Compound & Space group & Case & Theory & Remark & Result & experiment \\
\hline
NiTa8C4S8 & R-3m, rhombohedral & - & r2SCAN meta-GGA & - & mean atomic volume 15.3 Å3/atom & - \\
Fe3Co4Al & P4/mmm & - & r2SCAN meta-GGA & - & calculated energy gap 0.00 eV & - \\
Zr2O(PO4)2 & Cmce & - & r²SCAN+rVV10 & - & G 66 GPa; elastic modulus 174 GPa & - \\
In2AsS & P4/mmm, tetragonal & - & r2SCAN meta-GGA & - & r2SCAN electron-phonon resistivity at 300 K in the lowest-resistivity direction, including any SOC correction 14.81 micro-ohm cm & - \\
KLiZn3O4 & Cm & - & r2SCAN meta-GGA & - & lattice thermal conductivity along the most conductive direction at 300 K (BTE, r2SCAN) 4.96 W/(m·K) & - \\
Mg2CdTe3 & Cc & - & G0W0 with spin-orbit coupling & - & calculated energy gap 3.03 eV & - \\
Al2Si2O7 & C2/c, monoclinic & - & r2SCAN meta-GGA & - & crystal density 3.19 g cm⁻³; energy above the lowest-energy combination of other phases 8 meV atom⁻¹; atomisation energy per atom 6.44 eV atom⁻¹ & Al2Si2O7 (metakaolinite): density 2.6 g/cm³ (298 K) \\
Mg4VO5 & C2/m, monoclinic & temperature: 300 & Boltzmann equation in r²SCAN+U & without scattering by spins & lattice thermal conductivity along the least conductive direction at 300 K (BTE, r2SCAN+U) 21.40 W/(m·K) & - \\